DFT results

LuYNi2In in Amm2, orthorhombic by GGA-PBEsol -> d_max from Lu to its first coordination shell 2.854 angstrom